Calculated properties

Crystal & Space group & Functional & Remark & Result \\
\hline
ZrCu9 & C2/m & r2SCAN meta-GGA & - & 4d orbital population per Zr atom (occupied states) 3.4; E$_{F}$-referenced center of mass of the occupied Zr 4d partial DOS -2.71 eV; 3d orbital population per Cu atom (occupied states) 9.8; E$_{F}$-referenced center of mass of the occupied Cu 3d partial DOS -3.13 eV \\
BaMnSb2 & I4/mmm & r²SCAN+rVV10 & - & ΔE$_{f}$ -0.81 eV per atom \\
MgSc$_{9}$Zr$_{2}$ & P4/mmm, tetragonal & r2SCAN meta-GGA & - & magnetic moment at the Mg site 0.07 μ_B; magnetic moment at the Zr site -0.08 μ_B \\
CuO$_{6}$PtW & Pc, monoclinic & r²SCAN+U & - & absolute value of the spin moment μ$_{S}$ at the Cu site (SOC included) 0.72 μ_B \\
SrRh2GeSi & P4/nmm & r2SCAN meta-GGA & - & 4d orbital population per Rh atom (occupied states) 8.5; E$_{F}$-referenced center of mass of the occupied Rh 4d partial DOS -2.97 eV; 4s orbital population per Ge atom (occupied states) 1.5; E$_{F}$-referenced center of mass of the occupied Ge 4s partial DOS -8.96 eV; 4p orbital population per Ge atom (occupied states) 2.8; E$_{F}$-referenced center of mass of the occupied Ge 4p partial DOS -3.44 eV \\
BaNdCuO2(BO3) & P4bm & r²SCAN+U & 4f levels left out & energy above the convex hull 0.0 meV atom⁻¹; density 6.33 g cm⁻³; total magnetic moment without the 4f contribution 0.00 μB per formula unit \\
MnPt$_{2}$Te$_{6}$ & C2/m, monoclinic & r²SCAN+rVV10 & - & DOS(E$_{F}$) 0.28 per eV per atom \\
Ti4CoNiP2 & Pm & r2SCAN meta-GGA & - & nearest-neighbour bond length d(Ni–P) 2.23 Å; nearest-neighbour bond length d(Co–P) 2.26 Å; nearest-neighbour bond length d(Ti–Co) 2.45 Å; nearest-neighbour bond length d(Ti–P) 2.53 Å \\
Pa$_{2}$Rb$_{2}$Te$_{6}$U & C2/m, monoclinic & r²SCAN+rVV10 & - & Bader partial charge averaged over Rb sites 0.79 e; Bader partial charge averaged over Pa sites 1.81 e; Bader partial charge averaged over U sites 1.67 e; Bader partial charge averaged over Te sites -1.15 e \\
BeF$_{6}$GdRb & P2$_{1}$/m, monoclinic & r2SCAN meta-GGA & - & average QTAIM atomic volume of Rb 24.5 Å³; average QTAIM atomic volume of Gd 13.6 Å³; average QTAIM atomic volume of Be 1.3 Å³; average QTAIM atomic volume of F 14.6 Å³ \\
Ba$_{2}$InPd$_{6}$Si & R$\bar{3}$m, rhombohedral & r2SCAN meta-GGA & - & hyperbolic spectral bandwidth Δ(ħω) 0.00 eV; mean imaginary part of the interband dielectric function from 800 to 2500 nm 35 \\
Al$_{2}$AsMnO$_{8}$ & Cmmm, orthorhombic & r²SCAN+U & - & absolute value of eQV_zz/h at the aluminum nucleus 5.52 MHz; highest ν$_{NQR}$(Al) 1.59 MHz; EFG tensor eigenvalue V$_{zz}$ for As 1.83 ×10²¹ V/m²; quadrupole asymmetry parameter for arsenic 0.94; absolute value of eQV_zz/h at the arsenic nucleus 13.8 MHz; highest ν$_{NQR}$(As) 7.84 MHz \\
Y2H4S & R-3m & r2SCAN meta-GGA & - & nearest-neighbour bond length d(Y–H) 2.16 Å; nearest-neighbour bond length d(Y–S) 2.85 Å \\
S$_{4}$ScY$_{3}$ & Cmmm, orthorhombic & r2SCAN meta-GGA & - & single-crystal elastic constant C44 28.9 GPa; single-crystal elastic constant C55 106 GPa; single-crystal elastic constant C66 28.2 GPa \\
quaternary Heusler CoMnNiSn & - & r2SCAN meta-GGA & - & colour parameter L* 73; a* (CIELAB colour) 6; b* 8; CIE 1976 a,b chroma 10 \\
Y2Ni3RhSi4 & P-4m2 & r2SCAN meta-GGA & - & 4d-projected local density of states at the Fermi level per eV per yttrium atom 0.59; 3d-projected local density of states at the Fermi level per eV per nickel atom 0.40; 4d-projected local density of states at the Fermi level per eV per rhodium atom 0.58; 3p-projected local density of states at the Fermi level per eV per silicon atom 0.29 \\
YSc2ZrS4 & P2/m & r2SCAN meta-GGA & - & volume-normalised absorption cross-section of a small spherical particle in water over 400–700 nm 63 μm²/μm³; volume-normalised absorption cross-section of a small spherical particle in water over 700–1350 nm 2.5 μm²/μm³ \\
C$_{15}$H$_{8}$Br$_{2}$N$_{2}$ & P$\bar{1}$, triclinic & r²SCAN+rVV10 & - & single-crystal elastic constant C45 -1.3 GPa; single-crystal elastic constant C46 -0.4 GPa; single-crystal elastic constant C56 -0.9 GPa \\
BrFRb$_{2}$ & P4/nmm, tetragonal & r²SCAN+rVV10 & - & average QTAIM atomic volume of Rb 28.2 Å³; average QTAIM atomic volume of Br 50.2 Å³; average QTAIM atomic volume of F 17.2 Å³ \\
La6Si2ON & Fm-3m & r2SCAN meta-GGA & - & 2p orbital population per O atom (occupied states) 4.6; E$_{F}$-referenced center of mass of the occupied O 2p partial DOS -5.62 eV; 2p orbital population per N atom (occupied states) 3.8; E$_{F}$-referenced center of mass of the occupied N 2p partial DOS -3.43 eV \\
CaZnH4 & Cmcm & r2SCAN meta-GGA & - & 3d orbital population per Zn atom (occupied states) 10; occupied Zn 3d band center relative to the valence band maximum -5.46 eV; 1s orbital population per H atom (occupied states) 1.6; occupied H 1s band center relative to the valence band maximum -2.19 eV \\
Ag$_{6}$AlSn & P4/mmm, tetragonal & r2SCAN meta-GGA & - & interband part of Im ε(ω) at a photon energy of 0.5 eV 68; interband part of Im ε(ω) at a photon energy of 0.75 eV 33; interband part of Im ε(ω) at a photon energy of 1 eV 31; interband part of Im ε(ω) at a photon energy of 1.25 eV 29; interband part of Im ε(ω) at a photon energy of 1.5 eV 14; interband part of Im ε(ω) at a photon energy of 2 eV 6.0 \\
Tl2HgCl3F & Immm & r²SCAN+rVV10 & - & 3p orbital population per Cl atom (occupied states) 5.5; occupied Cl 3p band center relative to the valence band maximum -2.09 eV; 2p orbital population per F atom (occupied states) 5.7; occupied F 2p band center relative to the valence band maximum -2.87 eV \\
BaGeLi$_{2}$Te$_{4}$ & I$\bar{4}$2m, tetragonal & r²SCAN+rVV10 & - & EFG tensor eigenvalue V$_{zz}$ for Li 0.145 ×10²¹ V/m²; quadrupole asymmetry parameter for lithium 0.00; absolute value of eQV_zz/h at the lithium nucleus 0.140 MHz; highest ν$_{NQR}$(Li) 0.070 MHz; EFG tensor eigenvalue V$_{zz}$ for Ba -1.46 ×10²¹ V/m²; quadrupole asymmetry parameter for barium 0.00 \\